Calculated properties

| Crystal | Space group | Method | Remark | Largest atom-resolved magnetic moment [μB] | Magnetization [T] | Absolute spin polarisation at the Fermi level [%] |
|---|---|---|---|---|---|---|
| Cs<sub>2</sub>Ba<sub>14</sub>Ti<sub>2</sub>O<sub>17</sub> | P4/nmm | r2SCAN+rVV10 | the magnetic order is undecided | 0.04 | 0.00 | 0.00 |